Computed values

Q: What does the study of a defect (r2SCAN, against HSE06's band edges, with one trapped carrier's self-interaction removed) give for P on S's site in LiAlS2 (F-43m)?
A: The ΔHf of the defect at EF = E_VBM + Eg/2 in its most favorable growth limit is -0.81 eV.

Q: What does r2SCAN+rVV10 give for LiBaH3 (Pm-3m)?
A: The formation energy is -0.65 eV atom⁻¹.